Calculated properties

crystal, space group, system, theory, "distance from the P atom to its nearest neighbour, S (charge +3) [Å]", "distance from the P atom to its nearest neighbour, S (charge +2) [Å]", "distance from the P atom to its nearest neighbour, S (charge 0) [Å]", "distance from the P atom to its nearest neighbour, S (charge -1) [Å]"
Zn4SeS3, P-43m, "P at an interstitial site (P_i), ordered alloy", r²SCAN, 2.13, 2.09, 2.02, 2.09